DFT results

1. GeSc<sub>2</sub>Te<sub>4</sub> (100) surface [#119], 14.6 Å thick film: HSEsol calculated lowest direct band-gap energy E<sub>dir</sub> 1.217 eV
2. BaCaSi (100) surface [#62], 12.7 Å thick film: HISS+SOC (remark: doubtful: the gap is so narrow that the bands may be crossed or inverted) calculated lowest direct band-gap energy E<sub>dir</sub> 0.259 eV
3. Cs2PtHgBr6 [I4/mmm], (100) surface, 3.9 Å film: hybrid DFT (HSE06) calculated lowest direct band-gap energy E<sub>dir</sub> 2.512 eV
4. Mo<sub>2</sub>STe<sub>3</sub> [#12]: GW (G₀W₀@PBEsol) calculated lowest direct band-gap energy E<sub>dir</sub> 1.255 eV